Computed values

monoclinic HfO$_2$ (#14), complex of Ti at the Hf position and Zr at the Hf position, charge -2, spin 1, about C1 symmetry, nucleus: Hf with 7 O at 2.05 to 2.27 Å, 3.39 Å from the atom with the most spin by HSE06 (remark: hardly checked against measurements for such a metal; the isotropic part lacks core polarization) => smallest-magnitude principal value of the ¹⁷⁷Hf hyperfine tensor 2.52 MHz, ¹⁷⁷Hf A-tensor eigenvalue of intermediate magnitude 2.68 MHz, ¹⁷⁷Hf HFC principal value A$_{ii}$ (greatest in magnitude) 2.80 MHz
HfZrO$_4$ (#7), complex of La at the Hf position and an O-site vacancy, polar orthorhombic phase, Hf and Zr in alternate (001) planes, charge +2, spin 1/2, on the O site with 2 Hf and 1 Zr at a mean 2.11 Å, about C1 symmetry, nucleus: Hf with 7 O at 2.09 to 2.20 Å, 2.14 Å from the atom with the most spin by HSE06 (remark: the defect's images may have set the spin's place; the isotropic part lacks core polarization) => smallest-magnitude principal value of the ¹⁷⁷Hf hyperfine tensor -16.7 MHz, ¹⁷⁷Hf A-tensor eigenvalue of intermediate magnitude -17.0 MHz, ¹⁷⁷Hf HFC principal value A$_{ii}$ (greatest in magnitude) -18.7 MHz